formula  space group  case  functional  remark  result
bare (1-102) surface of α-Al2O3  -  ordered monolayer of the thiol C18H38S (R-SH → RS* + H*, R = octadecyl, H* on a surface anion)  rev-vdW-DF2  this kind of calculation missed its lab check  packing density with the lowest energy per molecule (out of 2.74 and 4.11) 4.11 molecules/nm²
pristine (111) facet of Ni  -  ordered monolayer of C6H6O (R-OH → RO* + ½ H2, R = phenyl), 3.85 molecules per square nanometre, with 2 in the computational cell  optB88-vdW on rev-vdW-DF2 geometries  not checked against measurements; a ring has leant over, and binds through its carbons  reaction energy per molecule (from the uncoated surface and the gas, negative if favourable) -1.20 eV
Q³ α-cristobalite SiO2(101) surface (4.9 SiOH nm⁻²)  -  band of the Si-O stretch of OH bonded to Si and Sn (one mode per cell) at the reacting site before the step Sn-O-H* + HfCl4 → Sn-O-HfCl3* + HCl (earlier: SnCl4 binds at O-H and loses Cl as HCl, then H2O replaces the grafted group's Cl with OH, releasing HCl (three times)), computational cell 1.6 nm² in area  rev-vdW-DF2  such values missed their lab check in r2SCAN+rVV10  harmonic wavenumber 798 cm-1
F-43m ZnTe host with phosphorus incorporated at 3.12% of the tellurium lattice positions (5.6×10²⁰ cm⁻³)  -  ordered neutral dopants, r2SCAN+rVV10 lattice parameters of the pristine host, spin-orbit coupling neglected  TASK on r2SCAN geometries  not checked against measurements  Fermi level below the valence band edge (undoped host with as many holes in rigid bands) 0.164 eV; density of states at the Fermi level (undoped host with as many holes in rigid bands) 5.1e+21 per eV per cm³
gaseous AsHBr  -  name: bromohydridoarsenic  binary-encounter-Bethe (BEB) theory on G0W0 levels//ωB97X-D3(BJ)  this method missed its lab check  peak total electron-impact ionization cross section 9.08 Å²
Pd diffusion in bulk fcc Ir  -  -  DFT-r2SCAN  this method missed its lab check  migration barrier of the pair of substitutional Pd and a vacancy on Ir sites 2.60 eV
pristine aluminum (100) surface  -  recoil ejection of Al from the surface, kick along the outward normal to Al, 12 Al-Al bonds to the surface, 2.03 Å below the highest atom, 1.27 nm² cell at 0 K  RPBE on r2SCAN geometries  the same calculation in r2SCAN missed its lab check on differences between elements' cohesive energies; not converged with the k-mesh  frozen-atom removal energy (to take neutral Al far away with every atom frozen) 4.17 eV
hexagonal La2O3  P-3m1  Hf-Hf pair (Hf_La–Hf_La), +1 charge state, S = 1/2, symmetry close to C1  r2SCAN on HSE06 geometries  this charge is never the stable one  net spin on all the Hf atoms 0.12 electrons; net spin on all the La atoms 0.43 electrons; net spin on all the O atoms 0.44 electrons
rutile GeO2  P42/mnm  Cd on Ge's site, net spin 2 μB at charge 0 and 1 μB at charge -1  HISS + one-dimensional multiphonon theory with HSE06 coupling  other routes probably dominate; such values missed their lab check badly, and real capture can be far faster  direct multiphonon capture cross-section at 300 K (hole capture at charge -1) 8.8e-22 cm²
Ta  Im-3m  Fe migration by the vacancy mechanism, on Ta's site, paired with a vacancy of Ta  DFT-r2SCAN  not checked against measurements  migration barrier (in all three dimensions) 1.31 eV; top of the highest hop in which the guest moves (above the lowest guest-vacancy pair) 1.31 eV; solute-vacancy binding energy (positive if they attract) 0.35 eV
AlN in the flat-layer P6_3/mmc-type hexagonal structure (planarity imposed), with Sr on 12.5% and Zr on 12.5% of cation sites  -  zero pressure, one Al36Sr6Zr6N48 SQS  HSE06 on r2SCAN+rVV10 geometries  not checked against measurements  highest filled level relative to the wurtzite phase's (aligned at the anions) -0.38 eV; lowest empty level relative to the wurtzite phase's (aligned at the anions) 0.25 eV
InSb (F-43m) with Se on 3.12% of the Sb sites (4.5×10²⁰ cm⁻³)  -  periodic array of neutral dopants, at the undoped r2SCAN+rVV10 lattice, no spin-orbit coupling  DFT-r2SCAN  not checked against measurements  Fermi level above the conduction band edge (undoped host with as many electrons in rigid bands) 0.942 eV; density of states at the Fermi level (undoped host with as many electrons in rigid bands) 2.6e+21 per eV per cm³
biaxially strained (−3.0%) clean Si(001)-(2×1)  -  neutral Bi atom on Si's site, slab model with a 2.22 nm² lateral cell  r2SCAN+rVV10  -  mean length of the Bi atom's bonds to the host (in the sixth atomic layer) 2.59 Å; mean length of the Bi atom's bonds to the host (in the ninth atomic layer) 2.59 Å
amorphous ternary oxide containing indium and zinc in a mole ratio of 1 to 1  -  Zn atom (bonded to 4 O; 3.66 Å from the defect) (the higher in coupling of 2 such) at an O vacancy holding one H (charge -1; as H on metal; the missing O was bonded to 1 In and 2 Zn; nearest metals Zn at 1.7 Å, Zn at 1.9 Å, In at 2.1 Å, Zn at 3.3 Å and Zn at 3.5 Å)  LAK on r2SCAN geometries  such values missed their lab check; a learned potential made the glass; it may ionize in a larger cell; metals trap two of the electrons, and in HSE06 such forms are almost never as stable as charge +1  quadrupole coupling C_Q of ⁶⁷Zn -14.7 MHz
m-ZrO2  -  Pt substituting for Zr (Pt_Zr), total spin moment of 0 μB in the -2 charge state and 1 μB in the -3 charge state  DFT-HSE06  one charge is never the lowest (negative U); the host also self-traps holes; such values missed their lab check  emission width at 0 K (hole capture at charge -3) 0.64 eV
β-Si3N4(0001) with 6.0 NH2 and 6.0 NH per nm²  -  etch step (*N)2(*NH)Si(NH2) + HCl(g) → (*N)2(*NH)SiCl + NH3(g) (HCl replacing NH2), 1.50 nm² cell  r2SCAN+rVV10  not checked against measurements  reaction energy (from the separated reactants to the separated products) -0.46 eV; reaction energy (from the separated reactants to the adsorbed products, before desorption) -0.73 eV; desorption energy of the gaseous product 0.27 eV